Compound; Case; Functional; Remark; Result
freestanding HfO₂ membrane with (101) faces and 5 cation layers, derived from the tetragonal P42/nmc polymorph; indexed with a = 3.6 Å, b = 3.6 Å, c = 5.2 Å, O adatoms in a peroxo configuration, 1 per 45 Å² cell on each face; r2SCAN+rVV10; "not checked against measurements; the bare film is only metastable"; "energy to add oxygen from O₂ to the adsorbate-free film as peroxide, per added atom (negative if downhill) -0.185 eV; IP − IP_bare (each from the bulk valence band edge and averaged over both faces) 0.60 eV"
Pca2_1 ZrO₂ (010) slab in vacuum (6 cation layers); polar axis ∥ c, double-sided H₂O adsorption at 2 per 27 Å² per face; LDA on r2SCAN+rVV10 geometries; "the same calculation in r2SCAN+rVV10 missed its lab check; the bare film is only metastable"; binding energy per adsorbed H₂O relative to the pristine film (negative for favorable binding) -1.994 eV
Pca2_1 Hf₀.₅Zr₀.₅O₂ (001) slab in vacuum (6 cation layers); polar c axis, alternating Hf and Zr planes, 1 HF adsorbed on each surface per 26 Å² cell, surfaces labeled by the as-cut polarization; HSE06 on r2SCAN+rVV10 geometries; "not checked against measurements; the film left that phase as it relaxed, and what it became depends on the search; rough, as the bare film leaves this phase"; binding energy per adsorbed HF relative to the pristine film (negative for favorable binding) -2.183 eV